Calculated properties

At the HSE06 level, In₃OCl₇ in P3m1 shows a calculated band gap of 4.21 eV.